First-principles data

gas-phase dissociation Ni(CO)3(NMe3) → Ni(CO)2(NMe3) + CO; PBE0-D3(BJ)//ωB97X-D3(BJ) (remark: not checked against measurements); bond dissociation energy at 0 K 1.16 eV
the gas-phase dissociation SiCl(SH) → SiCl + SH; ωB97M-V//ωB97X-D3(BJ) (remark: not checked against measurements); bond dissociation energy at 0 K 3.71 eV